DFT results

At the LAK ΔSCF on r2SCAN geometries level, an In atom (with a share of the trapped electrons; neighbours O at 2.14, 2.19, 2.25 and 2.64 Å; nearest metal Zn at 2.62 Å; 3.21 Å from the defect) at interstitial H (charge -1; as a hydroxyl; nearest metals In at 2.6 Å, In at 2.8 Å, In at 2.9 Å, Ga at 3.0 Å and In at 3.1 Å) in amorphous In-Ga-Zn oxide (In:Ga:Zn = 2:2:1) (remark: not checked against measurements; a learned potential made the glass; the structure isn't a minimum in HSE06; metals trap two of the electrons, and in HSE06 such forms are almost never as stable as charge +1; includes a lasting rearrangement of the glass; without the cell's charged background, about 0.2 eV higher per unit of positive charge) shows a core-level In 3d binding-energy shift (relative to its element's mean in the defect-free film) of -0.26 eV. At the HSE06 ΔSCF on r2SCAN geometries level, an In atom (with a share of the trapped electrons; neighbours O at 2.16, 2.18, 2.32 and 2.36 Å; nearest metal In at 2.90 Å; 5.51 Å from the defect) at interstitial H (charge -1; as a hydroxyl; nearest metals In at 2.6 Å, In at 2.6 Å, Zn at 2.7 Å, Zn at 2.8 Å and Zn at 3.0 Å) in a-InGaZnO (In:Ga:Zn = 2:1:2) (remark: not checked against measurements; a learned potential made the glass; it may ionize in a larger cell; metals trap two of the electrons, and in HSE06 such forms are almost never as stable as charge +1; includes a lasting rearrangement of the glass; without the cell's charged background, about 0.2 eV higher per unit of positive charge) shows a core-level In 3d binding-energy shift (relative to its element's mean in the defect-free film) of -0.38 eV. At the LAK ΔSCF on r2SCAN geometries level, an In atom (neighbours O at 2.04, 2.09, 2.29 and 2.44 Å; H at 1.72 Å; nearest metal Zn at 3.12 Å; 1.72 Å from the defect) at an O vacancy holding two H (charge 0; as two H on metals; the missing O was bonded to 2 In and 1 Zn; nearest metals In at 2.0 Å, Zn at 2.1 Å, In at 2.1 Å, Zn at 3.6 Å and Zn at 3.6 Å) in amorphous InGaZnO4 of low density (5.53 g/cm³) (remark: not checked against measurements; a learned potential made the glass) shows a core-level In 3d binding-energy shift (relative to its element's mean in the defect-free film) of -0.18 eV. According to HSE06 ΔSCF on r2SCAN geometries, an In atom (with a share of the trapped electrons; neighbours O at 2.15, 2.22 and 2.49 Å; nearest metal Zn at 2.96 Å; 3.93 Å from the defect) at interstitial H (charge -1; as a hydroxyl; nearest metals Zn at 2.4 Å, Zn at 2.4 Å, Zn at 2.6 Å, In at 2.6 Å and In at 2.7 Å) in a-InGaZnO (In:Ga:Zn = 3:1:2) (remark: not checked against measurements; a learned potential made the glass; it may ionize in a larger cell; metals trap two of the electrons, and in HSE06 such forms are almost never as stable as charge +1; without the cell's charged background, about 0.2 eV higher per unit of positive charge) has a core-level In 3d binding-energy shift (relative to its element's mean in the defect-free film) of -0.98 eV. According to LAK ΔSCF on r2SCAN geometries, an In atom (with a share of the trapped electrons; neighbours O at 2.10, 2.16, 2.22 and 2.31 Å; nearest metal In at 2.82 Å; 5.3 Å from the defect) at interstitial H (charge -1; as a hydroxyl; nearest metals In at 2.6 Å, In at 2.7 Å, In at 2.9 Å, In at 2.9 Å and Ga at 3.2 Å) in amorphous In-Ga-Zn oxide (In:Ga:Zn = 3:2:1) (remark: not checked against measurements; a learned potential made the glass; it may ionize in a larger cell; metals trap two of the electrons, and in HSE06 such forms are almost never as stable as charge +1; without the cell's charged background, about 0.2 eV higher per unit of positive charge) has a core-level In 3d binding-energy shift (relative to its element's mean in the defect-free film) of -0.62 eV. According to r2SCAN ΔSCF on HSE06 geometries, an In atom (bonded to 5 O at 1.98 to 2.43 Å; 3.3 Å from the defect's centre; 0.7 Å into the amorphous SiO2 from the interface) at an O vacancy (charge 0; 1.3 Å into the amorphous InGaZnO4 from the interface) in a stack of a-SiO2/a-InGaZnO4 stack (remark: atoms' shifts narrowly missed their lab check; one small model of the interface; includes a wider rearrangement of the stack; includes this model's interface dipole) has a core-level In 3d binding-energy shift (relative to the mean line inside the amorphous InGaZnO4 without the defect) of 0.56 eV. According to HSE06 ΔSCF, an In atom (bonded to 3 As at 2.67 to 2.72 Å and 1 In at 3.08 Å; 2.2 Å from the defect's centre; 6.1 Å into the In0.5Ga0.5As from the interface) at an As vacancy (charge +1; 4.8 Å into the In0.5Ga0.5As from the interface) in a stack of Al2O3 on cation-terminated In0.5Ga0.5As(001) (remark: atoms' shifts narrowly missed their lab check; one small model of the interface; the alloy is an ordered stand-in) has a core-level In 3d binding-energy shift (relative to the same atom without the defect) of 0.23 eV. According to HSE06 ΔSCF on r2SCAN geometries, an In atom (with a share of the trapped electrons; neighbours O at 2.13, 2.13 and 2.49 Å; nearest metal In at 2.95 Å; 2.92 Å from the defect) at interstitial H (charge -1; as a hydroxyl; nearest metals In at 2.7 Å, In at 2.7 Å, In at 2.9 Å, In at 3.0 Å and Ga at 3.0 Å) in a-InGaZnO (In:Ga:Zn = 3:1:1) (remark: not checked against measurements; a learned potential made the glass; metals trap two of the electrons, and in HSE06 such forms are almost never as stable as charge +1; without the cell's charged background, about 0.2 eV higher per unit of positive charge) has a core-level In 3d binding-energy shift (relative to its element's mean in the defect-free film) of -0.09 eV. At the LAK ΔSCF on r2SCAN geometries level, an In atom (neighbours O at 2.05, 2.07, 2.09 and 2.10 Å; nearest metal Zn at 3.12 Å; 2.29 Å from the defect) at an O vacancy (charge +2; the missing O was bonded to 2 In and 2 Zn; nearest metals Zn at 2.1 Å, In at 2.3 Å, In at 2.5 Å, Zn at 3.0 Å and Zn at 3.1 Å) in amorphous In-Zn-O with In:Zn = 1:1 (remark: not checked against measurements; a learned potential made the glass; without the cell's charged background, about 0.2 eV higher per unit of positive charge) shows a core-level In 3d binding-energy shift (relative to its element's mean in the defect-free film) of 0.34 eV. At the HSE06 ΔSCF on r2SCAN geometries level, Ti at the Ga position in CuAu-I ordered InGaAs2 [#115] (In and Ga in alternate (001) planes (the real alloy is mostly random), charge +1, atom: In with 4 As at 2.62 to 2.67 Å, 4.2 Å from the defect) (remark: such values missed their lab check, which had only other elements; one k-point can split like atoms by about 0.3 eV) shows a core-level In 3d binding-energy shift (relative to the perfect crystal) of 0.25 eV. According to r2SCAN ΔSCF, an In atom (with a share of the trapped electrons; neighbours O at 2.14 and 2.20 Å; nearest metal Zn at 2.62 Å; 3.81 Å from the defect) at an O vacancy holding one H (charge -1; as H on metal; the missing O was bonded to 1 Ga and 2 Zn; nearest metals Ga at 1.9 Å, Zn at 2.0 Å, Zn at 2.5 Å, Zn at 3.5 Å and Zn at 3.6 Å) in a-InGaZnO (In:Ga:Zn = 1:1:4) (remark: not checked against measurements; a learned potential made the glass; metals trap two of the electrons, and in HSE06 such forms are almost never as stable as charge +1; includes a lasting rearrangement of the glass; without the cell's charged background, about 0.2 eV higher per unit of positive charge) has a core-level In 3d binding-energy shift (relative to its element's mean in the defect-free film) of -0.01 eV. According to LAK ΔSCF on r2SCAN geometries, an In atom (with a share of the trapped electrons; neighbours O at 2.09, 2.25, 2.35, 2.40, 2.42 and 2.46 Å; nearest metal In at 2.90 Å; 6.41 Å from the defect) at interstitial H (charge -1; as a hydroxyl; nearest metals Ga at 2.3 Å, In at 2.6 Å, Ga at 2.7 Å, In at 3.0 Å and Ga at 3.5 Å) in amorphous In-Ga oxide (In:Ga = 2:1) (remark: not checked against measurements; a learned potential made the glass; it may ionize in a larger cell; metals trap two of the electrons, and in HSE06 such forms are almost never as stable as charge +1; includes a lasting rearrangement of the glass; without the cell's charged background, about 0.2 eV higher per unit of positive charge) has a core-level In 3d binding-energy shift (relative to its element's mean in the defect-free film) of -0.62 eV. According to HSE06 ΔSCF on r2SCAN geometries, an In atom (with a share of the trapped electrons; neighbours O at 2.14, 2.16, 2.28 and 2.60 Å; nearest metal In at 2.84 Å; 4.36 Å from the defect) at interstitial H (charge -1; as a hydroxyl; nearest metals Ga at 2.4 Å, In at 2.5 Å, In at 2.6 Å, Zn at 2.7 Å and In at 3.0 Å) in a-InGaZnO (In:Ga:Zn = 2:1:1) (remark: not checked against measurements; a learned potential made the glass; it may ionize in a larger cell; metals trap two of the electrons, and in HSE06 such forms are almost never as stable as charge +1; without the cell's charged background, about 0.2 eV higher per unit of positive charge) has a core-level In 3d binding-energy shift (relative to its element's mean in the defect-free film) of -0.31 eV. At the PBEsol ΔSCF on r2SCAN geometries level, a Ga–O defect pair (Ga_{In}–O_{i}) in bixbyite indium(III) oxide (charge 0, on the In site with 6 O at 2.13 to 2.23 Å, atom: In with 7 O at 2.15 to 2.27 Å, 2.3 Å from the defect) (remark: such values missed their lab check, which had only other elements) shows a core-level In 3d binding-energy shift (relative to the same site in the perfect crystal) of 0.00 eV and a core-level In 3d binding-energy shift (relative to the mean over In's sites in the perfect crystal) of 0.02 eV. At the HSE06 ΔSCF on r2SCAN geometries level, an In atom (neighbours O at 2.07, 2.12, 2.18 and 2.19 Å; H at 1.78 Å; nearest metal Zn at 3.20 Å; 1.78 Å from the defect) at interstitial H (charge -1; as H on metal; nearest metals In at 1.8 Å, Zn at 1.8 Å, Ga at 2.8 Å, In at 2.9 Å and Zn at 3.0 Å) in a-InGaZnO (In:Ga:Zn = 4:2:3) (remark: not checked against measurements; a learned potential made the glass; usually not the lowest form at this charge; without the cell's charged background, about 0.2 eV higher per unit of positive charge) shows a core-level In 3d binding-energy shift (relative to its element's mean in the defect-free film) of -0.04 eV. According to LAK ΔSCF on r2SCAN geometries, an In atom (with a share of the trapped electrons; neighbours O at 2.17, 2.20, 2.34 and 2.45 Å; nearest metal Zn at 2.68 Å; 2.53 Å from the defect) at interstitial H (charge -1; as a hydroxyl; nearest metals Zn at 2.5 Å, Zn at 2.5 Å, In at 2.5 Å, Zn at 2.6 Å and Zn at 2.8 Å) in amorphous In-Zn-O with In:Zn = 1:2 (remark: not checked against measurements; a learned potential made the glass; metals trap two of the electrons, and in HSE06 such forms are almost never as stable as charge +1; without the cell's charged background, about 0.2 eV higher per unit of positive charge) has a core-level In 3d binding-energy shift (relative to its element's mean in the defect-free film) of 0.06 eV. At the LAK ΔSCF on r2SCAN geometries level, an In atom (with a share of the trapped electrons; neighbours O at 2.05, 2.10, 2.17 and 2.28 Å; nearest metal In at 2.76 Å; 2.39 Å from the defect) at an O vacancy holding one H (charge -1; as H on metal; the missing O was bonded to 1 In and 2 Zn; nearest metals Zn at 1.9 Å, Zn at 2.2 Å, In at 2.4 Å, In at 2.8 Å and Zn at 3.1 Å) in a-InGaZnO (In:Ga:Zn = 2:1:3) (remark: not checked against measurements; a learned potential made the glass; it may ionize in a larger cell; metals trap two of the electrons, and in HSE06 such forms are almost never as stable as charge +1; without the cell's charged background, about 0.2 eV higher per unit of positive charge) shows a core-level In 3d binding-energy shift (relative to its element's mean in the defect-free film) of -0.41 eV. At the HSE06 ΔSCF on r2SCAN geometries level, an In atom (neighbours O at 2.17, 2.24, 2.27, 2.31 and 2.37 Å; H at 1.76 Å; nearest metal In at 3.33 Å; 1.76 Å from the defect) at an O vacancy holding two H (charge 0; as two H on metals; the missing O was bonded to 2 In and 2 Zn; nearest metals Zn at 1.8 Å, In at 2.2 Å, In at 2.4 Å, Zn at 3.0 Å and Ga at 3.4 Å) in a-InGaZnO (In:Ga:Zn = 1:1:2) (remark: not checked against measurements; a learned potential made the glass) shows a core-level In 3d binding-energy shift (relative to its element's mean in the defect-free film) of 0.12 eV. According to r2SCAN ΔSCF, an In atom (neighbours O at 2.08, 2.11, 2.14, 2.14 and 2.20 Å; nearest metal In at 3.15 Å; 2.43 Å from the defect) at an O vacancy (charge +2; the missing O was bonded to 4 In; nearest metals In at 2.3 Å, In at 2.4 Å, In at 2.4 Å, In at 2.8 Å and In at 3.4 Å) in a-InGaZnO (In:Ga:Zn = 10:1:1) (remark: not checked against measurements; a learned potential made the glass; without the cell's charged background, about 0.2 eV higher per unit of positive charge) has a core-level In 3d binding-energy shift (relative to its element's mean in the defect-free film) of 0.33 eV. According to HSE06 ΔSCF on r2SCAN geometries, an In atom (with a share of the trapped electrons; neighbours O at 2.13, 2.25, 2.25 and 2.27 Å; nearest metal Zn at 2.70 Å; 4.24 Å from the defect) at interstitial H (charge -1; as a hydroxyl; nearest metals Zn at 2.2 Å, Zn at 2.3 Å, In at 2.5 Å, In at 2.6 Å and In at 2.6 Å) in amorphous In-Zn oxide (In:Zn = 1:3) (remark: not checked against measurements; a learned potential made the glass; it may ionize in a larger cell; metals trap two of the electrons, and in HSE06 such forms are almost never as stable as charge +1; includes a lasting rearrangement of the glass; without the cell's charged background, about 0.2 eV higher per unit of positive charge) has a core-level In 3d binding-energy shift (relative to its element's mean in the defect-free film) of -0.30 eV. According to r2SCAN ΔSCF, an In atom (neighbours O at 2.06, 2.07, 2.13 and 2.16 Å; H at 1.83 Å; nearest metal Zn at 3.04 Å; 1.83 Å from the defect) at an O vacancy holding two H (charge 0; as two H on metals; the missing O was bonded to 3 In; nearest metals In at 2.0 Å, In at 2.1 Å, In at 2.3 Å, In at 2.8 Å and In at 3.3 Å) in amorphous In-Zn-O with In:Zn = 5:1 (remark: not checked against measurements; a learned potential made the glass) has a core-level In 3d binding-energy shift (relative to its element's mean in the defect-free film) of 0.00 eV. According to r2SCAN ΔSCF, As at the In position in indium(III) phosphide (charge +2, atom: In with 4 P at 2.54 to 2.65 Å, 4.2 Å from the defect) (remark: such values missed their lab check, which had only other elements; one k-point can split like atoms by about 0.3 eV) has a core-level In 3d binding-energy shift (relative to the perfect crystal) of 0.55 eV, an initial-state part of the In 3d shift (relative to the perfect crystal) of 0.56 eV and a final-state (screening) part of the In 3d shift (relative to the perfect crystal) of -0.01 eV. According to PBEsol ΔSCF on HSE06 geometries, an In atom (bonded to 6 O at 2.09 to 2.38 Å; 5.1 Å into the amorphous In2O3 from the interface) in a stack of amorphous HfO2 on amorphous In2O3 (remark: atoms' shifts narrowly missed their lab check; one small model of the interface) has a core-level In 3d binding-energy shift (relative to the mean line inside the amorphous In2O3) of -0.26 eV, an initial-state part of the In 3d shift (relative to the mean line inside the amorphous In2O3) of -0.27 eV and a final-state (screening) part of the In 3d shift (relative to the mean line inside the amorphous In2O3) of 0.01 eV. According to r2SCAN ΔSCF, an In atom (neighbours O at 2.02, 2.05, 2.09 and 2.13 Å; nearest metal In at 3.22 Å; 2.42 Å from the defect) at an O vacancy (charge +2; the missing O was bonded to 3 In; nearest metals In at 2.2 Å, In at 2.4 Å, In at 2.6 Å, In at 3.2 Å and Zn at 3.3 Å) in amorphous In-Zn-O with In:Zn = 2:1 (remark: not checked against measurements; a learned potential made the glass; without the cell's charged background, about 0.2 eV higher per unit of positive charge) has a core-level In 3d binding-energy shift (relative to its element's mean in the defect-free film) of 0.40 eV.